Simulation summary

According to PBEsol+SOC, the (001) surface plane of NpS (Fm3̄m, no. 225) (8.1 Å thick) has a work function of 2.81 eV.
According to HSE06 hybrid DFT, Cr3GaTiSe8 (R3m) has a calculated widest gap near the Fermi level of 0.707 eV, a calculated gap between filled and empty levels of 0.707 eV and a largest spin moment on one atom of 3.145 μB.
According to r2SCAN meta-GGA, a Ga atom occupying a Cd lattice site (site 1 of 6) in ZnCd₆S₂Se₅ (R3m, no. 160) (1-in-24 replacement) (remark: doubtful) has a substitution energy of 0.96 eV.
At the MACE-MPA-0 (machine-learned potential) level, ZnCsI₃ (C2/m, no. 12) shows a volume of 49.1 Å³ per atom.
According to HSE12, the (110) surface plane of ordered Ga₀.₅Al₀.₅Bi (I4̄2d, no. 122) (6.7 Å thick) has a calculated band gap of 0.47 eV.
At the DFT (PBEsol) level, VRhNiZn (P4mm) shows a bulk modulus of 203 GPa.
According to r2SCAN meta-GGA, ordered Ta₁.₅Nb₀.₅S₅ (P1, no. 1) has a density of 5.124 g/cm³, a mean distance to the nearest neighbour of 2.292 Å, a lattice constant a of 6.273 Å, a lattice constant b of 6.775 Å, a lattice constant c of 8.205 Å and a mean distance from Ta to its 6 nearest neighbours of 2.495 Å.
At the HSE06 hybrid DFT level, a Cl atom occupying a S lattice site in a sheet of GdSI (1-in-12 replacement) shows an ionization energy of 3.93 eV.